First-principles data

orthorhombic PtNiGe (platinum nickel germanide) (#59) by LDA => density of states within about 0.4 eV of the Fermi level 0.486 states/eV per atom
orthorhombic SnPbGeSiO8 (#47) by PW91 (remark: doubtful: it includes the strain energy of another functional's geometry) => energy of mixing from Sn2GeSiO8 and Pb2GeSiO8 in the Pmmm structure -6.536 meV/atom
cubic ZrCd2 intermetallic (#227), point defect Au_Cd, substituted fraction x = 1/16 by PBE => lattice constant a 7.986 Å, mean distance from the doped site to its 6 nearest neighbours 2.813 Å, change in volume per atom -0.605 %
tetragonal SnPbSi2Ge4 (#82) by r2SCAN => volume 25.2 Å³ per atom
(0001) trigonal TaGeSi surface (#153), 11.1 Å slab by PET-OMAD-S (machine-learned potential) => surface energy 1.97 J/m²
orthorhombic NbW2Mo3 intermetallic (#35), (010) slab, 9.0 Å slab by PBE => surface energy 2.86 J/m²
orthorhombic TiPdSi2 (titanium palladium silicide) (#26), (010) slab, 4.8 Å slab by PBEsol => mean distance to the nearest neighbour 2.412 Å, distance between the film's outermost nuclei 3.970 Å, shortest distance between two atoms 2.352 Å
(001) rock-salt barium selenide surface (#225), 16.4 Å slab by PBEsol => surface energy 0.33 J/m²
rhombohedral AlGaMgO4 (aluminum gallium magnesium oxide) (#160), (11-20) slab, 6.3 Å slab by SCAN => calculated band gap 2.95 eV
rhombohedral GeBi2Te4 (#166), isolated sheet, 2 monolayers by rev-vdW-DF2 => ionization potential 5.04 eV
rhombohedral B2GaAl2P5 (#160) by PBEsol => density 2.985 g/cm³, mean distance to the nearest neighbour 2.126 Å, lattice constant a 3.583 Å, lattice constant c 45.05 Å, mean distance from B to its 4 nearest neighbours 2.105 Å
cubic CsRbCd2F6 (cesium rubidium cadmium fluoride) (#225) by revPBE+D3 => calculated band gap 3.38 eV